First-principles data

BLYP predicts that cubic GeHfO3 (Pm-3m) (under 9 GPa) (remark: doubtful) has an orientationally averaged effective hole mass (harmonic average) of 1.614 m_e.
HSE06+D3(BJ) predicts that monoclinic As6S2Te7 (C2/m) (same cell size and shape as Sb6S2Te7) has a calculated smallest valence-to-conduction band gap at the same k-point of 0.439 eV.